DFT results

According to r2SCAN, substitutional Fe on the In site at the In-core 90° Shockley partial in InP (indium phosphide) [F-43m, cubic] (Burgers vector 1/6⟨112⟩, line along ⟨110⟩, glide plane (111), core structure: glide set, with the double-period reconstruction, one defect per 16.7 Å of line) (remark: this method missed its lab check in Si) has a segregation energy to the dislocation for charge state 0, sign chosen so that positive means attraction of 0.21 eV.
At the r2SCAN level, interstitial Mg atom at an edge-type threading dislocation (a-type) in AlN (aluminum nitride) [P6_3mc, hexagonal] (Burgers vector 1/3⟨11-20⟩, line along [0001], glide plane (1-100), core structure: 4 ring, one defect per 10.0 Å of line) (remark: this method missed its lab check in Si; the clean core has a lower form, which was corrected for; the core shifts or is rebuilt, so it depends on the defects' spacing) shows a defect–dislocation interaction energy, attraction counted as positive, Fermi energy 0.56 eV above the valence band edge of 3.36 eV and a defect–dislocation interaction energy, attraction counted as positive, Fermi energy 3.09 eV above the valence band edge of 6.87 eV.
According to dielectric-dependent r²SCAN hybrid on r²SCAN geometries, interstitial Cu at the Ga core of the perfect 60° dislocation in GaAs [F-43m] (Burgers vector 1/2⟨110⟩, line along ⟨110⟩, glide plane (111), core structure: glide set, with a 5/7 ring and a single period, one defect per 16.0 Å of line) (remark: the same calculation in r2SCAN missed its lab check in Si; includes the potential of a charged line, which depends on the cell) has a defect–dislocation binding energy at midgap E_F, q = -1 at the core and q = +1 in the bulk, positive for attraction of 0.53 eV.
According to r2SCAN, Na on Zn's site at the perfect basal screw dislocation in ZnO [P63mc] (Burgers vector 1/3⟨11-20⟩, line along ⟨11-20⟩, core structure: shuffle set, in the middle of a six-membered ring, one defect per 12.9 Å of line) (remark: this method missed its lab check in Si) has a defect–dislocation interaction energy, attraction counted as positive, Fermi energy 0.01 eV above the valence band edge of 0.59 eV and a defect–dislocation interaction energy, attraction counted as positive, Fermi energy 1.19 eV above the valence band edge of 0.59 eV.